{"compound": "Sn in Si(001) at −1% strain under As at Δμ = −0.1 eV", "method": "Our DFT code (r2SCAN)", "clearing potential [eV]": -0.987, "mean surface stress [N/m]": 1.87, "distance to a phase boundary [eV]": 0.89, "segregation energy [eV]": -0.492}
{"compound": "P-containing Ge(001) in equilibrium with a reservoir of Cl at Δμ = −0.43 eV", "method": "VASP (PBE)", "clearing potential [eV]": -0.716, "mean surface stress [N/m]": -0.123, "distance to a phase boundary [eV]": 0.22, "segregation energy [eV]": -0.736}